At the DFT (r2SCAN) level, monoclinic LuScNiSi2 in C2/m shows a bulk modulus K of 120 GPa.

At the DFT (r2SCAN) level, tetragonal Th3MnBi4N2 in P4/nmm shows a magnetic moment of 0.00 μB/atom.

According to r²SCAN+rVV10, orthorhombic TlCuHgTe2 in Pnma has a bulk modulus K of 38 GPa.

According to r²SCAN+rVV10, tetragonal ZrTaSe in P4/nmm has a D_calc of 9.69 g/cm³, a formation energy ΔEcp relative to the most competing phases of 132 meV per atom, a crystal binding energy relative to isolated atoms of 6.61 eV per atom and a N(EF) of 0.54 per eV per atom.